Calculated properties

## zinc-blende InP (space group F-43m), Se on P's site next to a vacancy of P, charge +1, spin 1/2, about C1 symmetry
PBEsol on HSE06 geometries results
remark: this charge is never the stable one
net spin on all the In atoms: 0.62 electrons
net spin on all the P atoms: 0.36 electrons
net spin on all the Se atoms: 0.02 electrons

## bixbyite indium oxide, Pd substitutional on In (Pd_In), charge 0, spin 1/2, on the In site with 6 O at a mean 2.18 Å, about Ci symmetry
HSE results
net spin on all the In atoms: 0.01 electrons
net spin on all the O atoms: 0.35 electrons
net spin on all the Pd atoms: 0.64 electrons

## diamond cubic Si (space group Fd-3m), In on Si's site next to Pt on Si's site, charge 0, spin 1/2, about Cs symmetry
r²SCAN on HSE06 geometries results
net spin on all the In atoms: 0.01 electrons
net spin on all the Pt atoms: 0.18 electrons
net spin on all the Si atoms: 0.81 electrons

## monoclinic zirconia (space group P21/c, #14), In substitutional on Zr (In_Zr), +1 charge state, S = 1, near-C1 symmetry
r²SCAN on HSE06 geometries results
remark: a lower, rearranged state exists
net spin on all the In atoms: 0.00 electrons
net spin on all the O atoms: 2.08 electrons
net spin on all the Zr atoms: -0.08 electrons